1. amorphous InGaZnO4 quenched at 3 K/ps, interstitial H (charge -1; with two electrons trapped on metals): r²SCAN (remark: not checked against measurements; a learned potential made the glass; without the cell's charged background, about 0.2 eV higher per unit of positive charge; with the core hole its sign may differ; some sites may ionize in a larger cell; some sites aren't minima in HSE06; most sites include a lasting rearrangement of the glass; most sites are probably less stable than at charge +1) initial-state O 1s core-electron binding energy shift (ΔCEBE) from the same atoms in the defect-free host, averaged over non-hydroxyl O within 4 Å of the defect, mean of 28 sites sampled -0.03 eV, lowest of 28 per-site averages of the initial-state O 1s XPS binding energy shift for non-hydroxyl oxygen within 4 Å of the defect, with respect to the same atoms in its absence -0.32 eV, initial-state O 1s binding energy shift (averaged over non-hydroxyl O within 4 Å of the defect, relative to the same atoms in the defect-free structure, maximum of 28 sites) 0.28 eV